With r2SCAN with HSE06 band edges, we obtain for Sb on Sn's site in Ga4SnS7 (Pc) a no. of unpaired e⁻ (charge +1) of 0.00, a no. of unpaired e⁻ (charge 0) of 1, a no. of unpaired e⁻ (charge -1) of 0.00 and a no. of unpaired e⁻ (charge -3) of 0.00.
Calculations on interstitial Se in Mg3ZnSe4 (P-43m) with r2SCAN+rVV10 with HSE06 band edges yield a no. of unpaired e⁻ (charge +1) of 1, a no. of unpaired e⁻ (charge 0) of 0.00 and a no. of unpaired e⁻ (charge -2) of 0.00.
With r2SCAN with HSE06 band edges, we obtain for magnesium-site iron in BaMgF4 (Cmc2_1) (remark: further charges may be stable) a no. of unpaired e⁻ (charge +3) of 3, a no. of unpaired e⁻ (charge +2) of 4, a no. of unpaired e⁻ (charge +1) of 5, a no. of unpaired e⁻ (charge 0) of 4, a no. of unpaired e⁻ (charge -1) of 3 and a no. of unpaired e⁻ (charge -3) of 3.
Calculations on an oxygen vacancy in La2Pd2O5 (P4_2/m) (at (0, 0, 0.25) on a 2e lattice site) with r2SCAN with HSE06 band edges (remark: further charges may be stable) yield a no. of unpaired e⁻ (charge +2) of 0.00 and a no. of unpaired e⁻ (charge +1) of 1.
With r2SCAN with HSE06 band edges, we obtain for interstitial H in Rb2NaAl6F21 (C2) (remark: By its imaginary polar vibration the perfect crystal would distort at 0 K, and these numbers are for the undistorted form) a no. of unpaired e⁻ (charge +1) of 0.00, a no. of unpaired e⁻ (charge 0) of 1 and a no. of unpaired e⁻ (charge -1) of 0.00.
With r2SCAN with HSE06 band edges, we obtain for F on O's site in Mg2Mo3O8 (P63mc) (site 6c at 0.49 0.51 0.58) (remark: further charges may be stable) a no. of unpaired e⁻ (charge +1) of 0.00 and a no. of unpaired e⁻ (charge 0) of 1.
Calculations on oxygen-site nitrogen in Mg6TiO8 (Fm-3m) (at (0.23, 0, 0) on a 24e lattice site) with r2SCAN with HSE06 band edges yield a no. of unpaired e⁻ (charge +1) of 2, a no. of unpaired e⁻ (charge 0) of 1 and a no. of unpaired e⁻ (charge -1) of 0.00.
With r2SCAN with HSE06 band edges, we obtain for tin on the nitrogen site in Sn2O(CN2) (Pccn) a no. of unpaired e⁻ (charge +3) of 0.00, a no. of unpaired e⁻ (charge +1) of 0.00, a no. of unpaired e⁻ (charge 0) of 1 and a no. of unpaired e⁻ (charge -1) of 0.00.